DFT results

Compound & Symmetry & Case & Theory & Remark & Result \\
\hline
Ru₅Rh₂ & C2/m & (100)-oriented surface, 8.8 Å film & DFT-PBEsol & - & calculated band gap 0.0 eV \\
TlIn & R-3m & Ag replacing Tl (AgTl), 1 in 16 & LAK & doubtful & density of states N(E) averaged over approximately EF ± 0.4 eV 0.608 states/eV per atom \\